When tetragonal FePd2Pt5 (I4/mmm, no. 139) (pressurized to 1.5 GPa) is calculated with DFT-LDA, the D(E) averaged from about 0.2 eV below to about 0.2 eV above EF is 1.131 states/eV per atom, the spin polarisation of the electronic states near the Fermi level is -11.84 % and the largest on-site spin moment is 3.130 Bohr magnetons. When trigonal Ru2NiCu5 (P3m1, no. 156) is calculated with vdW-DF3-opt2, the D(E) averaged from about 0.2 eV below to about 0.2 eV above EF is 0.836 states/eV per atom. When tetragonal Ta2MnIr2NiZn2 (P-4m2, no. 115) is calculated with r2SCAN meta-GGA, the D(E) averaged from about 0.2 eV below to about 0.2 eV above EF is 0.372 states/eV per atom. When tetragonal MoW7 (P4/mmm, no. 123) is calculated with LAK, the D(E) averaged from about 0.2 eV below to about 0.2 eV above EF is 0.390 states/eV per atom. When rhombohedral Y3C (R-3m, no. 166) (pressurized to 1.5 GPa) is calculated with LAK, the D(E) averaged from about 0.2 eV below to about 0.2 eV above EF is 1.048 states/eV per atom and the ⟨vF⟩ is 1.856 10⁵ m/s. When monoclinic InGaBi2 (C2/m, no. 12) (under biaxial strain of +0.8% in the (001) plane) is calculated with SOGGA, the D(E) averaged from about 0.2 eV below to about 0.2 eV above EF is 0.403 states/eV per atom. We ran BEEF-vdW on Ta2Si3 (C2/m) and found that its D(E) averaged from about 0.2 eV below to about 0.2 eV above EF is 0.224 states/eV per atom. When tetragonal CdSnTe2 (P4/mmm, no. 123) is calculated with SCAN, the D(E) averaged from about 0.2 eV below to about 0.2 eV above EF is 0.211 states/eV per atom and the ⟨vF⟩ is 6.620 10⁵ m/s. We ran DFT (PBEsol) on ScCoZn (Imma) (+1% biaxial strain in the (100) plane) and found that its D(E) averaged from about 0.2 eV below to about 0.2 eV above EF is 0.686 states/eV per atom, its elastic strain energy is 1.806 meV atom⁻¹ and its mean in-plane stress (negative in compression) is 2.099 GPa. When cubic metallic silver (Im-3m, no. 229) is calculated with DFT-LDA, the D(E) averaged from about 0.2 eV below to about 0.2 eV above EF is 0.270 states/eV per atom and the ⟨vF⟩ is 13.99 10⁵ m/s. When tetragonal LaIrPtSi2 (P4/nmm, no. 129) is calculated with vdW-DF2, the D(E) averaged from about 0.2 eV below to about 0.2 eV above EF is 0.392 states/eV per atom. We ran r2SCAN meta-GGA on Ti2ScN (R3m) and found that its D(E) averaged from about 0.2 eV below to about 0.2 eV above EF is 0.866 states/eV per atom and its ⟨vF⟩ is 1.981 10⁵ m/s. We ran r2SCAN meta-GGA on orthorhombic Pt3RuNi4 (Pmm2, no. 25) and found that its D(E) averaged from about 0.2 eV below to about 0.2 eV above EF is 1.135 states/eV per atom, its spin polarisation of the electronic states near the Fermi level is -33.92 % and its largest on-site spin moment is 0.899 Bohr magnetons. We ran r²SCAN-L on monoclinic FeHgO (C2/m, no. 12) (AFM stacking of FM (010) layers) (remark: doubtful: the cells may differ in a second way, such as a distortion that only some of them made, so their differences needn't come from the stated change) and found that its D(E) averaged from about 0.2 eV below to about 0.2 eV above EF is 0.575 states/eV per atom. We ran HSE06 hybrid DFT on NbWIrCu (Pmm2) and found that its D(E) averaged from about 0.2 eV below to about 0.2 eV above EF is 0.471 states/eV per atom and its ⟨vF⟩ is 5.395 10⁵ m/s. We ran HSE06 hybrid DFT on tetragonal YFe2GeP (I4mm, no. 107) and found that its D(E) averaged from about 0.2 eV below to about 0.2 eV above EF is 0.326 states/eV per atom.